DFT results

Task: estimate the rev-vdW-DF2 result for Ni(acac)2 adsorbed on Al/Ni-terminated NiAl(110) precovered with 21.9 Ni per nm² (1.64 nm² cell, acac: acetylacetonate) (remark: the program warned about an electronic state).
Answer: adsorbate net charge from Bader charge analysis -0.36 e, ΔΦ_ads -1.06 eV and highest harmonic vibrational frequency of the adsorbate 3068 cm^-1

Task: estimate the rev-vdW-DF2 result for SiClF adsorbed on the Ni/Si-terminated NiSi(111) surface (remark: some starts fell apart, so it may be short-lived).
Answer: adsorbate net charge from Bader charge analysis -0.14 e, ΔΦ upon adsorption (1 adsorbate per 1.16 nm²) 0.32 eV and highest harmonic vibrational frequency of the adsorbate 825 cm^-1

Q: What does DFT-r2SCAN give for an O atom (bonded to 1 Ga and 2 Zn; 2.94 Å from the defect) at an O vacancy (charge 0; the missing O was bonded to 2 Ga and 1 Zn; nearest metals Ga at 1.4 Å, Ga at 1.6 Å, Zn at 1.7 Å, Ga at 3.1 Å and Ga at 3.5 Å) in amorphous multicomponent oxide with In, Ga and Zn cations in a mole ratio of 1:1:4 (remark: not checked against measurements; a learned potential made the glass; with the core hole its sign may differ)?
A: The O 1s binding energy shift without final-state effects, relative to the O average in the defect-free film is -0.41 eV and the initial-state O 1s core-level binding energy shift relative to the same atom in the defect-free structure is -0.07 eV.

Q: What does ωB97M-V/SMD//B3LYP-D4 with 12 explicit outer waters give for the aqueous-phase deprotonation reaction [Pd(H₂O)₄]²⁺ → [Pd(OH)(H₂O)₃]⁺ + H⁺ (remark: this method missed its lab check; the method's mean absolute error on like measurements is 1.6 log units; a structure keeps a stray imaginary mode)?
A: The −log Ka at 25 °C is 2.6 and the ΔrG° at 25 °C is 14.8 kJ/mol.

Task: estimate the r²SCAN+rVV10//rev-vdW-DF2 result for the reaction Al(CH2CHCH2)(N(CH3)2)* → Al(N(CH3)2)* + CH2CHCH2* on Al/Ir-terminated IrAl(110) (remark: this method puts whole depositions too far uphill).
Answer: surface reaction energy ΔE, each adsorbate in its own cell -0.48 eV

Task: estimate the transition-state theory on ωB97M-V//PBE0-D3(BJ) result for the gas-phase reaction Zr(NMe2)3(NiPr2) → ZrH(NMe2)3 + iPrN=CMe2 (remark: not checked against measurements; the saddle lies below the separated products).
Answer: log10 k∞ (s⁻¹) at 200 °C -4.1, log10 k∞ (s⁻¹) at 300 °C -1.1 and log10 k∞ (s⁻¹) at 400 °C 1.0

Q: What does DFT-HSE06 give for nitrogen vacancy (V_N) in the vicinity of the Si₂N₂O/Si(001) interface (a-Si₂N₂O side, 2.6 Å from interface 2, site with 3 Si nearest neighbors) (remark: one site in one model; the defect moves or rebonds away from this site)?
A: The total spin magnetization in charge state +1 is 0.00 μB and the closest Si–Si distance across the vacancy at charge +1 is 3.14 Å.

Task: estimate the ωB97M-V//ωB97X-D3(BJ) result for the product complex of the gas-phase reaction CoCp2 + SiH(NH2)3 → CoHCp + Si(NH2)3(cyclo[CHCHCHCHCH]) (doublet; second reactant: a molecular model of a hydride on nitride; surface modeled: silicon nitride) (remark: not checked against measurements).
Answer: enthalpy change from the free reactants at 298 K 48.1 kJ/mol

Q: What does transition-state theory on HSE06-D3(BJ)//r²SCAN+rVV10 give for the reaction Ru(tmm)(CO)3 → Ru(tmm)(CO)2* + CO (Ru(tmm)(CO)3 = tricarbonyl(trimethylenemethane)ruthenium) at a full inhibitor layer of benzotriazole (bound by benzotriazole + NH2* → C6H4N3* + NH3; 3.4 per nm²) on amorphous Si3N4 with 4.3 NH2 and 4.3 NH per nm² (1.16 nm² cell, gas at 10 Pa) (remark: not checked against measurements; from a constrained structure, not a true saddle; its edge-sharing tetrahedra may be unusually reactive; one patch of a glass that a learned potential made; the slab has a lower form; with estimated vibrations)?
A: The Arrhenius activation energy Ea with the adsorbed state as initial state, T = 250 °C is 3.77 eV, the common logarithm of the forward reaction rate coefficient (per second, from the adsorbed state) at 250 °C is -22.9 and the log10 of the reaction probability at 250 °C is -35.4.

Q: What does r²SCAN+rVV10 give for an inhibitor layer of methanesulfonic acid (bound by MeSO3H + OH* → CH3SO3* + H2O) on amorphous HfO₂ film surface with an areal OH density of 6.7/nm² (1.19 nm² surface unit cell, packing density 0.8 molecules/nm²) (remark: one patch of a glass that a learned potential made)?
A: The fraction of surface area covered by the molecules' vdW spheres is 0.19, the diameter of the largest pinhole in the layer is 10.0 Å and the mean vertical distance from the surface to the molecules' topmost atoms is 3.1 Å.

Q: What does PBE0-D3(BJ)//ωB97X-D3(BJ) give for the pre-reactive complex in the gas-phase insertion reaction of WCl₅ with SiF₂ to give W(SiClF₂)Cl₄ (2S+1 = 2) (remark: not checked against measurements; strong spin-orbit coupling is left out)?
A: The enthalpy change from the free reactants at 298 K is -34.7 kJ/mol.

Q: What does RPBE on rescaled rev-vdW-DF2 geometries give for P in place of one Rh atom 0.7 Å below the stepped Rh(211) surface (remark: the same calculation in rev-vdW-DF2 missed its lab check on pure metals)?
A: The substitution energy of P for Rh (P referenced to gas-phase PH₃ minus 3/2 H₂, Rh to solid Rh) is -1.43 eV and the segregation energy relative to the equivalent site 4.5 Å below the surface (negative if this site is favored) is -1.55 eV.